## (10-10)-oriented HfNi₃Ge₂ surface [P6₃/mmc], 7.0 Å film
DFT (PBEsol) results
work function φ: 4.70 eV

## Ru3RhAl4 [P4/mmm], (110) surface, 8.4 Å film
SOGGA results
work function φ: 4.77 eV

## (100)-oriented Ta₄Pt surface [I4/m], 10.6 Å film
HSE06 hybrid DFT results
work function φ: 3.87 eV

## (110)-oriented Ti₂MnFe surface [Fm-3m], 4.1 Å film
BEEF-vdW results
remark: doubtful
work function φ: 4.35 eV

## Sr3MnN3 [P63/m], (0001) surface, 7.8 Å film
DFT (PBEsol) results
work function φ: 2.73 eV

## (010)-oriented PtSeTe surface [P2₁/m], 7.8 Å film
r2SCAN meta-GGA results
work function φ: 5.14 eV

## HfAsP [P4/nmm], (100) surface, 7.2 Å film
TASK results
work function φ: 4.26 eV

## (001)-oriented Mg₃WN₃ surface [Cmcm], 11.1 Å film
r2SCAN+D3(BJ)-ATM+SOC results
work function φ: 3.28 eV

## (10-10)-oriented Fe₅Sn surface [P-3m1], 14.2 Å film
HISS results
work function φ: 3.50 eV

## (100)-oriented Sr₂IrO₃ surface [Immm], 3.6 Å film
DFT (PBEsol) results
remark: doubtful
work function φ: 2.26 eV

## (100)-oriented HfCoSi surface [P4/nmm], 7.4 Å film
r2SCAN meta-GGA results
work function φ: 4.11 eV

## (311)-oriented gamma′-Ni₃Al surface [Pm-3m], 4.2 Å film
HSEsol results
remark: doubtful
work function φ: 4.45 eV

## (11-20)-oriented Zr₂TaSiC₄ surface [P3m1], 8.5 Å film
r2SCAN meta-GGA results
work function φ: 3.19 eV

## Mn₄FePtNi₄, (110) slab, about 9 Å thick (on the ordered crystal's own axes), with Co for the outermost Mn
DFT (PBEsol) results
work function φ: 4.50 eV

## (100)-oriented Rh₂ZnIn₂ surface [P4/mbm], 13.0 Å film
r2SCAN+SOC results
work function φ: 4.28 eV

## WMoGe2Si2 [Amm2], (010) surface, 4.6 Å film
N12 results
work function φ: 4.14 eV

## Bi₃Te₄, nanosheet
vdW-DF-C09 results
work function φ: 4.44 eV

## (11-20)-oriented AlB2-type BaGa₂ surface, 17.5 Å film
TM results
work function φ: 3.05 eV

## (001)-oriented Pt₄In surface [Imma], 13.9 Å film
HISS results
work function φ: 4.52 eV

## (101)-oriented CaTaGe surface [P4/nmm], 3.6 Å film
r2SCAN+SOC results
work function φ: 2.45 eV

## (101)-oriented V₅Pt₄Ni surface [P4/mmm], 7.9 Å film
HSE06 hybrid DFT results
work function φ: 4.46 eV

## (010)-oriented Nb₅V surface [C2/m], 13.6 Å film
optB88-vdW results
work function φ: 4.86 eV

## (010)-oriented Ca₃Zn₄ surface [Immm], 4.4 Å film
HSE06 hybrid DFT results
work function φ: 2.98 eV

## CoPt₂Ni, (100) slab, about 9 Å thick ({110} on the underlying tetragonal axes), with Pd for the outermost Pt
HSE06 hybrid DFT results
work function φ: 4.46 eV

## (100)-oriented NiCu₅ surface [C2/m], 11.3 Å film
DFT (PBEsol) results
work function φ: 4.60 eV

## (001)-oriented LaCoGe₂ surface [Cmcm], 6.3 Å film
DFT (PBEsol) results
work function φ: 3.91 eV

## (001)-oriented ZrCrB surface [P4/nmm], 20.1 Å film
DFT (PBEsol) results
work function φ: 3.63 eV

## (010)-oriented NbCoB₂ surface [Pnma], 6.3 Å film
r2SCAN+rVV10 results
work function φ: 4.57 eV

## Zr3S [I-4], (100) surface, 10.7 Å film
DFT (PBEsol) results
work function φ: 3.43 eV

## (111)-oriented beta-Co surface, 4.0 Å film
r2SCAN meta-GGA results
work function φ: 4.94 eV
measured: Co (fcc, Fm-3m): work function = 5 eV

## (10-10)-oriented CuPd₆AuSn₄ surface [P-3m1], 3.9 Å film
r2SCAN meta-GGA results
work function φ: 4.53 eV

## Ag₄Al₃, (100) slab, about 11 Å thick ({211} on the underlying cubic axes), with Hg for the outermost Ag
HSE06 hybrid DFT results
work function φ: 4.39 eV